Computed values

Formula  Symmetry  Method  Remark  WMoSeTe3–WMoSeS3 mixing energy (P3m1 endmembers as reference) [meV per atom]
trigonal MoWSeTeS2  P3m1, #156  GGA-PBE  doubtful: it includes the strain energy of another functional's geometry  15.97